Simulation summary

At the r2SCAN level, orthorhombic RhSb [Pnma] shows a density of 10.01 g/cm³, an energy above competing phases of -54 meV/atom, a cohesive energy of 4.52 eV/atom and a states at Fermi level of 0.37 per eV per atom. Experimentally, it has a density of 10.27 g/cm³ (MnP type, bracketed value, consistent with X-ray cell).
At the r2SCAN level, rhombohedral WTi₃C₄ [R3̄m] shows a density of 7.67 g/cm³, an energy above competing phases of 57 meV/atom, a cohesive energy of 7.31 eV/atom and a states at Fermi level of 0.23 per eV per atom.
At the r2SCAN level, HfZrTi2P2 [Pmc21] shows a density of 7.27 g/cm³, an energy above competing phases of 1 meV/atom, a cohesive energy of 5.95 eV/atom and a states at Fermi level of 0.73 per eV per atom.
At the r2SCAN level, rhombohedral TaZrC₂ [R3̄m] shows a density of 10.26 g/cm³, an energy above competing phases of -19 meV/atom, a cohesive energy of 8.09 eV/atom and a states at Fermi level of 0.27 per eV per atom.